hybrid DFT (HSE06) predicts that a H interstitial defect neighboring Hf-site Ta (H_i–Ta_Hf) in hafnium oxide (space group Pca21, no. 29) (charge -1, spin 1/2, about C1 symmetry, nucleus: Ta with 1 H at 1.82 Å and 7 O at 2.02 to 2.73 Å, part of the defect and with the most spin) (remark: transition-metal guests' couplings missed their lab check; much of the isotropic part may be the PAW potential's error; the PAW potential made test molecules' isotropic parts too large; the electron may be partly the host's own; the orbital term is left out, and may be large; the isotropic part lacks core polarization; in a test radical the isotropic part was over 25% off the all-electron value) has a ¹⁸¹Ta hyperfine matrix eigenvalue with the smallest absolute value of -236 MHz, a ¹⁸¹Ta principal hyperfine constant of second-largest magnitude of -344 MHz and a principal ¹⁸¹Ta hyperfine coupling constant (largest in magnitude) of -447 MHz.
G0W0@ωB97X-D3(BJ)//ωB97X-D3(BJ) predicts that gaseous CHBrI (name: bromoiodomethyl radical) (remark: not checked against measurements) has a vertical ionization energy from occupied level 7 (counted from the HOMO, degenerate levels as one) of 13.6 eV, a vertical ionization energy from occupied level 8 (counted from the HOMO, degenerate levels as one) of 13.9 eV, a vertical ionization energy from occupied level 9 (counted from the HOMO, degenerate levels as one) of 15.1 eV, a vertical ionization energy from occupied level 10 (counted from the HOMO, degenerate levels as one) of 15.4 eV, a vertical ionization energy from occupied level 11 (counted from the HOMO, degenerate levels as one) of 19.4 eV and a vertical ionization energy from occupied level 12 (counted from the HOMO, degenerate levels as one) of 20.0 eV.
LAK on r2SCAN geometries predicts that an O atom (bonded to 3 Ga; 2.69 Å from the defect) at an O vacancy with one H 3.4 Å away (charge -1; as H on metal; the missing O was bonded to 2 Ga and 2 Zn; the metals nearest to the vacant site are Zn at 1.3 Å, Zn at 1.6 Å, Ga at 2.3 Å, In at 2.8 Å and Ga at 3.2 Å) in amorphous InGaZnO4 (cooled at 3 K/ps) (remark: such values missed their lab check; a learned potential made the glass; it may ionize in a larger cell; metals trap two of the electrons, and in HSE06 such forms are almost never as stable as charge +1) has a ¹⁷O C_Q of 5.48 MHz.
DFT (r2SCAN) predicts that Sc diffusion via vacancies in ruthenium aluminide (space group Pm-3m, no. 221) (starting from Sc on Ru's site and a vacancy of Ru, whose lowest pair has Sc moved to Al's site) has a Bader charge on Sc at the saddle point of 1.42 e, a μ(Sc) at the transition state of 0 μ_B, a transition-state relaxation volume of 11.5 Å3, a minimum Sc-Al distance at the transition state of 2.74 Å and a minimum Sc-Ru distance at the transition state of 2.85 Å.
HSE06 + one-dimensional multiphonon theory predicts that a substitutional N impurity neighboring a substitutional C impurity (NGe–CGe) in germanium (net spin 1 μB at charge 0 and 0 μB at charge -1) (remark: from an extrapolated curve; other routes probably dominate; such values missed their lab check badly, and real capture can be far faster) has a hole capture cross-section σp at 300 K via direct multiphonon emission, defect charge q = -1 before capture of 5.7e-15 cm², a hole capture cross-section σp at 150 K via direct multiphonon emission, defect charge q = -1 before capture of 1.9e-15 cm², a hole capture cross-section σp at 450 K via direct multiphonon emission, defect charge q = -1 before capture of 9.9e-15 cm², a hole capture coefficient Cp at 300 K by direct multiphonon capture, initial charge state -1 of 1.1e-07 cm³/s and an activation energy of the hole capture cross section near 300 K for charge state -1 of 0.04 eV.
optB86b-vdW predicts that a bilayer of ZrSSe (S-Zr-Se from the bottom) on HfSe2 in AbC BcA stacking (sites lettered from the bottom, anions in capitals, strained to a common lattice) (remark: not checked against measurements) has a dipole potential step (upper vacuum relative to lower vacuum) of -92.7 mV, an ω_shear (rigid layers) of 9.6 cm^-1 and an interlayer breathing frequency ωLB in the rigid-layer model of 29.9 cm^-1.
harmonic transition-state theory on rev-vdW-DF2 predicts that the conversion of one adsorbed H2O2 to 2 adsorbed OH species on the molybdenum (110) surface precovered by N(CH3)2 at an areal density of 4.5 per nm² (1.12 nm² cell) (remark: this method missed its lab check on clean surfaces' barriers; the layer rearranges into a higher form than its reference, and a lower one may exist; only an estimate, as no saddle converged) has a lg(k_fwd/s⁻¹) at 200 °C of 13.0, a lg(k_fwd/s⁻¹) at 300 °C of 13.1, a lg(k_fwd/s⁻¹) at 400 °C of 13.1 and a log10 of the backward rate constant in site⁻¹ s⁻¹ at 300 °C and unit coverages of -30.3.
DFT-PBEsol predicts that a 6-atom Mg cluster on Si(111), with one CH3 on each top Si atom (unreacted with the surface) (remark: the same calculation in r2SCAN+rVV10 missed its lab check; a larger cell may hold a lower, longer shape; the heaped form may be barely stable, or a saddle) has a ΔE(upright or heaped − flat-lying) of -0.41 eV.
HSE06 on r2SCAN geometries predicts that interstitial O at the C core of the basal 30° Shockley partial in SiC (space group P63mc) (4H polytype, Burgers vector 1/3⟨1-100⟩, line along ⟨11-20⟩, glide plane (0001), core structure: glide set, with its core atoms paired along the line, one defect per 12.3 Å of line) (remark: the same calculation in r2SCAN missed its lab check in Si; the core shifts or is rebuilt, so it depends on the defects' spacing) has an Eb to the dislocation (q = 0, Eb > 0 attractive) of 2.38 eV and an Eb to the dislocation (q = -2, Eb > 0 attractive) of 3.56 eV.
ωB97X-D3(BJ) predicts that the WOCl4 + CH3CH2OH → WO(CH3CH2O)Cl3 + HCl TS (protolysis, gas phase) (singlet path) has an interatomic distance R(H-Cl) of the incipient bond of 1.50 Å and a Mayer bond index for the forming H-Cl bond of 0.59.
PBEsol ΔSCF on r2SCAN+rVV10 geometries predicts that a Ga atom (in C2H6Ga; bonded to 2 C, and to As of the surface) of reacted GaMe3 (split into C2H6Ga (on As) and CH3 (on Ga)) on bare In0.5Ga0.5As (110) substrate (coverage 0.69 per nm²) (remark: its lab check passed, but had no case like this; the alloy is an ordered stand-in; its calibration, in a metal, may not carry over; other products may be lower) has a Ga 2p3/2 binding energy (referenced to the vacuum level of the adsorbate-free surface, calibrated to one measured line) of 1122.06 eV.
ωB97M-V//r2SCAN+rVV10 with a CCSD(T) cluster correction gives the etch step (*O)SiF3 + HF(g) + HF(g) → *OH + HF(g) + SiF4(g) (HF breaking the last Si-O back bond, with a second HF as the proton's relay; once the site has reacted with 2 HF) on α-cristobalite SiO2(101) with 4.9 single silanols per nm² (1.63 nm² cell) (remark: r2SCAN+rVV10 missed its lab check on barriers; a higher saddle may lie on the way; the saddle covers only a later part of the step; the saddle covers only part of the step) an ETS − E_products(ads) of 1.32 eV.
r2SCAN with a full core hole predicts that an O atom (neighbours Ga at 1.90 Å (which has 5 O), Ga at 2.00 Å (5 O), In at 2.08 Å (6 O), In at 2.20 Å (6 O)) in a-InGaO (In:Ga = 1:1) (defect-free, quenched sample 6, 1 eV broadening, energy scale calibrated to ZnO's measured peak) (remark: such values missed their lab check; a learned potential made the glass) has an oxygen K-edge photoabsorption onset (defined by σ reaching 0.25 Mb) of 532.55 eV, an O K-edge XAS centroid (528–548 eV) of 539.05 eV, a photon energy of the 1st of 2 absorption maxima at the oxygen K edge of 534.5 eV and an O K-edge absorption peak energy (2nd of 2 peaks) of 541.3 eV.
G0W0@ωB97X-D3(BJ)//ωB97X-D3(BJ) predicts that gaseous Os(OH)4 (name: tetrahydroxoosmium) (remark: not checked against measurements; a ground state's spin is unsure) has a vertical ionization energy from occupied level 13 (counted from the HOMO, degenerate levels as one) of 15.1 eV, a vertical ionization energy from occupied level 14 (counted from the HOMO, degenerate levels as one) of 15.8 eV, a vertical ionization energy from occupied level 15 (counted from the HOMO, degenerate levels as one) of 16.2 eV, a vertical ionization energy from occupied level 16 (counted from the HOMO, degenerate levels as one) of 17.1 eV, a vertical ionization energy from occupied level 17 (counted from the HOMO, degenerate levels as one) of 17.4 eV and a vertical ionization energy from occupied level 18 (counted from the HOMO, degenerate levels as one) of 19.0 eV.
ωB97X-D3(BJ) predicts that gaseous Ta(SiCl3)(CH3)3Cl has a molecular dipole moment of 3.38 D.
DFT-PBEsol gives Zr substituting for Ni at the Σ5 (310)[001] symmetric tilt grain boundary in CsCl-type NiAl (one Zr atom per 0.52 nm² of boundary, pulled along its normal at 0 K with the lateral lattice held, 112-site bicrystal 5.7 Å across at its narrowest with boundaries 13 Å apart, strain counted from the clean bicrystal's length, tension positive) a normal stress at 0% strain of -4.6 GPa, a normal stress at 3% strain of 2.4 GPa, a normal stress at 6% strain of 7.6 GPa, a normal stress at 9% strain of 12.0 GPa, a normal stress at 12% strain of 15.6 GPa and a normal stress at 15% strain of 18.2 GPa.